{"formula": "cubic gallium mononitride", "sg": "F-43m", "case": "[110] tensile deformation with full transverse and shear relaxation", "xc": "r2SCAN", "Ga-N bond length (most elongated bond of this type) under a tensile strain of 12.5% [Å]": 2.042, "Ga-N bond length (most elongated bond of this type) under a tensile strain of 15% [Å]": 2.065, "Ga-N bond length (most elongated bond of this type) under a tensile strain of 17.5% [Å]": 2.088, "Ga-N bond length (most elongated bond of this type) under a tensile strain of 20% [Å]": 2.111, "Ga-N bond length (most elongated bond of this type) under a tensile strain of 22.5% [Å]": 2.134, "Ga-N bond length (most elongated bond of this type) under a tensile strain of 25% [Å]": 2.158}